First-principles data

| Crystal | Space group | Case | Functional | Remark | Work function [eV] |
|---|---|---|---|---|---|
| (110)-oriented La3GaO surface | C2/m | 12.4 Å film | r2SCAN+D3(BJ)-ATM | - | 2.37 |
| C54 TiGe2 | Fddd | (010) surface, 6.4 Å film | LDA | - | 4.68 |
| La5AgIn4 | P4/mmm | (101) surface, 10.9 Å film | r²SCAN | - | 3.60 |
| (100)-oriented SnHgS2 surface | P-1 | 11.2 Å film | TM | - | 5.05 |
| (001)-oriented SrLaAu3 surface | Cmcm | 9.1 Å film | r²SCAN | - | 3.15 |
| (100)-oriented α-WB surface | - | 4.7 Å film | GGA-PBEsol | - | 4.63 |
| (11-20)-oriented UPt surface | R-3m | 4.3 Å film | HSE | - | 3.90 |
| (11-20)-oriented TiRu3Al2 surface | P-3m1 | 8.5 Å film | AM05 | - | 4.42 |
| Rh3In | I4/mmm | (100) surface, 5.9 Å film | r²SCAN | - | 4.80 |
| (001)-oriented LaPd2Au surface | Pmma | 6.8 Å film | GGA-PBEsol | - | 3.83 |
| (11-20)-oriented LaRhGe surface | P63/mmc | 6.4 Å film | HSE | - | 3.39 |
| (100)-oriented MnPdP surface | P4/nmm | 3.6 Å film | PBEsol+SOC | - | 4.29 |
| (101)-oriented Ta5Cu4Ge4 surface | I4/m | 10.3 Å film | HSE | - | 4.24 |
| (10-10)-oriented Hf5In surface | P-62m | 18.8 Å film | BEEF-vdW | - | 3.52 |
| (010)-oriented Y6CSe3S2 surface | C2/m | 11.6 Å film | SCAN+rVV10 | - | 2.84 |
| (001)-oriented Pb2SnS3 surface | Immm | 18.6 Å film | r²SCAN | doubtful | 3.76 |